With r2SCAN, we obtain for rhombohedral GaCoF6 in R-3 (P = 10 GPa) an electronic density of states near the Fermi level (within about 0.2 eV) of 0.620 states/eV per atom, a spin polarization around the Fermi energy of -100 % and a highest spin magnetic moment among all atomic sites of 3.238 μ_B.
Calculations on tetragonal Sc4CP2 in I4/mmm with OFR2 yield an electronic density of states near the Fermi level (within about 0.2 eV) of 0.829 states/eV per atom.
Calculations on rhombohedral Ga3AlBSb5 in R3m ((0001) in-plane biaxial strain of +3%) with LDA yield an electronic density of states near the Fermi level (within about 0.2 eV) of 0.056 states/eV per atom.
With r2SCAN, we obtain for monoclinic NaAuTe2 in C2/m (+2% (001) biaxial strain, out-of-plane dimension fixed) an electronic density of states near the Fermi level (within about 0.2 eV) of 0.166 states/eV per atom, a mean Fermi velocity ⟨vF⟩ of 8.325 10⁵ m/s, a strain energy of 5.688 meV atom⁻¹ and a mean in-plane stress σ∥ (positive = tensile) of 1.389 GPa.
With BEEF-vdW, we obtain for gamma-Cu3Sn in Fm-3m an electronic density of states near the Fermi level (within about 0.2 eV) of 0.217 states/eV per atom and a mean Fermi velocity ⟨vF⟩ of 12.32 10⁵ m/s.
With r2SCAN, we obtain for orthorhombic ZrNbSiGe in Pmmm ((100) in-plane biaxial strain of +0.5%) an electronic density of states near the Fermi level (within about 0.2 eV) of 0.536 states/eV per atom, a mean Fermi velocity ⟨vF⟩ of 5.633 10⁵ m/s, a strain energy of 0.471 meV atom⁻¹ and a mean in-plane stress σ∥ (positive = tensile) of 1.007 GPa.
Calculations on monoclinic Co2NiPd in P21/m with vdW-DF-C09 yield an electronic density of states near the Fermi level (within about 0.2 eV) of 1.132 states/eV per atom, a spin polarization around the Fermi energy of -73.80 % and a highest spin magnetic moment among all atomic sites of 1.721 μ_B.
Calculations on tetragonal Pb5Bi2OSe in P4/mmm (at the lattice parameters of Ba5Bi2OSe) with r2SCAN yield an electronic density of states near the Fermi level (within about 0.2 eV) of 0.162 states/eV per atom.
Calculations on tetragonal Mn2Pt3 in I4/mmm with WC (remark: not the ground state) yield an electronic density of states near the Fermi level (within about 0.2 eV) of 0.746 states/eV per atom, a spin polarization around the Fermi energy of 23.68 % and a highest spin magnetic moment among all atomic sites of 3.751 μ_B.
With WC, we obtain for tetragonal CrPd5As in P4/mmm (remark: not the ground state) an electronic density of states near the Fermi level (within about 0.2 eV) of 0.808 states/eV per atom, a spin polarization around the Fermi energy of 82.12 % and a highest spin magnetic moment among all atomic sites of 3.107 μ_B.
Calculations on tetragonal CoAu4Mg3 in I4/mmm with PBEsol+SOC yield an electronic density of states near the Fermi level (within about 0.2 eV) of 0.646 states/eV per atom, a highest spin magnetic moment among all atomic sites of 1.581 μ_B and a maximum on-site orbital magnetic moment (absolute value) of 0.139 μ_B.
Calculations on MnFe5Pt2 in Pmmm with BLYP yield an electronic density of states near the Fermi level (within about 0.2 eV) of 0.839 states/eV per atom, a spin polarization around the Fermi energy of -53.98 % and a highest spin magnetic moment among all atomic sites of 3.459 μ_B.
With MS-PBEl, we obtain for Ca3TaO6 in C2/m (+3% biaxial strain in the (100) plane) an electronic density of states near the Fermi level (within about 0.2 eV) of 0.873 states/eV per atom.
With r2SCAN+D3(BJ), we obtain for monoclinic NbSnSe4 in C2/m an electronic density of states near the Fermi level (within about 0.2 eV) of 0.408 states/eV per atom.
Calculations on hexagonal FeGe in P6/mmm (+3% [0001] uniaxial strain) with LDA yield an electronic density of states near the Fermi level (within about 0.2 eV) of 0.830 states/eV per atom, a spin polarization around the Fermi energy of -51.38 % and a highest spin magnetic moment among all atomic sites of 1.433 μ_B. In experiments on unstrained FeGe (hexagonal, P6/mmm), the ordered moment is 1.67 μB (for Fe, 4.2 K).
Calculations on cubic TiV4Cr in F-43m with PBEsol yield an electronic density of states near the Fermi level (within about 0.2 eV) of 1.528 states/eV per atom, a polycrystalline shear modulus in the Voigt-Reuss-Hill approximation of 32.44 GPa, a Young's modulus E in the Hill approximation of 91.91 GPa, a C11 of 234.6 GPa, a C12 of 158.8 GPa and a C44 of 29.22 GPa.